We ran PBEsol on a La3NiSi3(010) slab (space group #44) (8.7 Å thick layer) and found that its surface energy σ is 1.39 J/m². When a Ca2CuF8(100) slab (space group #12) (4.4 Å thick layer) is calculated with GAM, the highest spin moment of any atom is 0.467 μB. We ran PBEsol on the point defect Au_{Mn}^0 in MnAu5Al (space group #123) (28-site supercell) and found that its electronic DOS in a window of about ±0.4 eV centered on the Fermi energy is 0.358 states/eV per atom, its spin polarization near the Fermi level is -5.95 %, its total magnetic moment per cell is 4.42 μB and its highest spin moment of any atom is 4.232 μB. We ran HSE06 on the point defect Ga_{Ge} (site 1 of 6) in Ge11Si (space group #5) (site fraction 1/44) (remark: doubtful) and found that its ΔE_sub is 0.32 eV.